FMnS5 (P1, triclinic) / r2SCAN+rVV10 / nearest neighbours (S–S): 2.00 Å / nearest neighbours (Mn–F): 2.10 Å
Ta4Co5Sb5 (I-4) / DFT-r2SCAN / nearest neighbours (Ta–Co): 2.45 Å / nearest neighbours (Co–Sb): 2.49 Å
Ca2Se4Si (Ama2, orthorhombic) / r2SCAN+rVV10 / nearest neighbours (Si–Se): 2.27 Å / nearest neighbours (Ca–Se): 2.84 Å
rubidium silver manganese bromide (RbAgMnBr6) (P312, trigonal) / r2SCAN+U+rVV10 / nearest neighbours (Mn–Br): 2.64 Å / nearest neighbours (Ag–Br): 2.67 Å / nearest neighbours (Rb–Br): 3.37 Å
manganese gallium selenide (Mn2Ga2Se5) (P-3m1, trigonal) / r2SCAN+rVV10 / nearest neighbours (Ga–Se): 2.32 Å / nearest neighbours (Mn–Se): 2.62 Å
Ba2AgAu7 intermetallic (P-4m2, tetragonal) / DFT-r2SCAN / nearest neighbours (Au–Au): 2.66 Å / nearest neighbours (Ag–Au): 2.78 Å / nearest neighbours (Ba–Au): 3.46 Å
Ga3Al4 (Immm) / DFT-r2SCAN / nearest neighbours (Al–Al): 2.83 Å / nearest neighbours (Ga–Al): 2.84 Å
La2NSb (Pnma, orthorhombic) / r2SCAN+rVV10 / nearest neighbours (La–N): 2.23 Å / nearest neighbours (La–Sb): 3.21 Å